When a neutral In vacancy (site 2 of 2) in In2Ga5Sb7 (R3m) (42-atom cell) is calculated with DFT (r2SCAN), the computed gap between filled and empty levels is 0.000 eV.

We ran rVV10 on a Nb(W) center (site 1 of 3) in W3MoS5Te3 (P3m1) (substituted fraction x = 1/9) and found that its computed gap between filled and empty levels is 0.000 eV.

When a neutral O vacancy (site 2 of 3) in Ba2LaRuO6 (P-1) (30-atom cell) is calculated with hybrid DFT (HSE06) (remark: not the ground state), the computed gap between filled and empty levels is 0.459 eV, the net spin moment of the cell is 7 μB and the largest spin moment on one atom is 1.853 μB.

We ran HISS on KCeSiS4 (P21/m) and found that its computed gap between filled and empty levels is 3.930 eV and its largest spin moment on one atom is 0.985 μB.

When Se substituting for Br (site 2 of 3) in CuFeBr3I (P1) (1 in 12) is calculated with DFT (PBEsol) (remark: doubtful), the computed gap between filled and empty levels is 0.000 eV.

We ran DFT (r2SCAN) on a neutral B vacancy in K2B2Se7 (P-1) (44-atom cell) and found that its computed gap between filled and empty levels is 0.559 eV.

We ran DFT-LDA on Ge4Sb4S5Te5 (P1) and found that its computed gap between filled and empty levels is 0.000 eV.

We ran DD-RSH-CAM on a Vac(B)^{0} center in HgB2SnO6 (R-3) (periodic cell with 40 atoms) and found that its computed gap between filled and empty levels is 4.396 eV, its net spin moment of the cell is 3 μB and its largest spin moment on one atom is 0.814 μB.